Simulation summary

According to PBEsol, polar orthorhombic (Pca21) Hf0.5Zr0.5O2 with Fe on 6.25% of the cation sites and compensating vacancies on 1.56% of the O sites (stress-free, one quasi-random Hf15Zr15Fe2O63 cell, uniform polarization reversal with oxygen crossing the cation planes, through Pbcm) (remark: not checked against measurements) has a polarization reversal barrier of 135.3 meV per formula unit, a relative energy of the reversed state (initial state = 0, dopants not redistributed) of 4.2 meV per formula unit and a ferroelectric polarization Ps along c, half of the total reversal 2P_s of 68.0 μC cm⁻².
According to LDA, orthorhombic Pca2₁ Hf0.75Zr0.25O2 (mechanically free, single SQS configuration Hf24Zr8O64, uniform polarization flip, spacer layers turn polar and polar layers turn into spacers) (remark: not checked against measurements; another path to the same state is lower) has a polarization reversal barrier of 138.9 meV per formula unit.
At the r2SCAN+rVV10 level, wurtzite AlN with B on 12.5% of the cation sites and Y on 12.5% of the cation sites (stress-free, one quasi-random Al36B6Y6N48 cell, uniform polarization reversal through the layered hexagonal structure) (remark: not checked against measurements) shows a polarization reversal barrier of 277.4 meV per formula unit and a relative energy of the reversed state (initial state = 0, dopants not redistributed) of -18.1 meV per formula unit.
According to PBEsol, o-Hf0.5Zr0.5O2 (Pca2₁, polar) with 1.56% of O sites vacant and uncompensated (stress-free, single Hf16Zr16O63 special quasirandom structure, collective polarization reversal through the Pbcm intermediate with oxygen crossing the cation planes) (remark: not checked against measurements) has a polarization reversal barrier of 141.1 meV per formula unit, a relative energy of the reversed state (initial state = 0, dopants not redistributed) of -0.1 meV per formula unit and a ferroelectric polarization Ps along c, half of the total reversal 2P_s of 66.1 μC cm⁻².
According to LDA, wz-GaN with a cation-site Sc concentration of 50% (fully relaxed, one Ga24Sc24N48 SQS, uniform switching through the layered hexagonal (P6_3/mmc) structure) (remark: not checked against measurements) has a polarization reversal barrier of 57.6 meV per formula unit and a relative energy of the reversed state (initial state = 0, dopants not redistributed) of 1.8 meV per formula unit.
According to LDA, polar orthorhombic (Pca21) Hf0.5Zr0.5O2 with Gd on 6.25% of the cation sites and compensating vacancies on 1.56% of the O sites ((111) film at -2% biaxial strain, one quasi-random Hf15Zr15Gd2O63 cell, uniform polarization reversal through the tetragonal structure) (remark: not checked against measurements) has a polarization reversal barrier of 41.3 meV per formula unit, a relative energy of the reversed state (initial state = 0, dopants not redistributed) of 24.1 meV per formula unit and a ferroelectric polarization Ps along c, half of the total reversal 2P_s of 53.4 μC cm⁻².
At the r2SCAN level, Pca2₁ Hf0.5Zr0.5O2 with 3.12% Si on the cation sites (zero external stress, single Zr16Hf15SiO64 SQS cell, concerted ferroelectric switching via tetragonal geometry) (remark: not checked against measurements) shows a polarization reversal barrier of 24.7 meV per formula unit, a relative energy of the reversed state (initial state = 0, dopants not redistributed) of -0.7 meV per formula unit and a ferroelectric polarization Ps along c, half of the total reversal 2P_s of 47.9 μC cm⁻².
At the r2SCAN+rVV10 level, wz-GaN with a cation-site Gd concentration of 8.33% (film orientation (0001), biaxial strain 0%, one Ga44Gd4N48 SQS, switching path: uniform, via layered hexagonal) (remark: not checked against measurements) shows a polarization reversal barrier of 513.4 meV per formula unit and a relative energy of the reversed state (initial state = 0, dopants not redistributed) of 0.5 meV per formula unit.
According to LDA, Y-doped, O-deficient Pca2_1 Hf0.5Zr0.5O2 with Y on 6.25% of cation sites and O vacancies on 1.56% (charge-compensating) plus 1.56% (uncompensated) of the O sites (stress-free, single Hf15Zr15Y2O62 special quasirandom structure, collective polarization reversal through the Pbcm intermediate with oxygen crossing the cation planes) (remark: not checked against measurements) has a polarization reversal barrier of 144.5 meV per formula unit, a relative energy of the reversed state (initial state = 0, dopants not redistributed) of 9.1 meV per formula unit and a ferroelectric polarization Ps along c, half of the total reversal 2P_s of 65.9 μC cm⁻².
At the PBEsol level, wurtzite Al0.67Sc0.33N with B on 16.7% of the cation sites (stress-free, one quasi-random Al24Sc16B8N48 cell, lowest unconstrained path found for polarization reversal in 48 formula units) (remark: not checked against measurements) shows a polarization reversal barrier of 48.2 meV per formula unit.
According to PBEsol, Pca2₁ Hf0.5Zr0.5O2 with 3.12% Ce on the cation sites (zero stress, single Zr16Hf15CeO64 SQS, lowest-energy unconstrained switching path found, 32 f.u. reversed) (remark: not checked against measurements; its saddle is one of uniform reversal) has a polarization reversal barrier of 50.6 meV per formula unit.
According to LDA, polar orthorhombic (Pca2_1) HfO2, Si on 3.12% of cation sites, uncompensated O vacancies on 3.12% of O sites (stress-free, single Hf31SiO62 special quasirandom structure, collective polarization reversal through the Pbcm intermediate with oxygen crossing the cation planes) (remark: not checked against measurements) has a polarization reversal barrier of 153.5 meV per formula unit, a relative energy of the reversed state (initial state = 0, dopants not redistributed) of 15.3 meV per formula unit and a ferroelectric polarization Ps along c, half of the total reversal 2P_s of 71.3 μC cm⁻².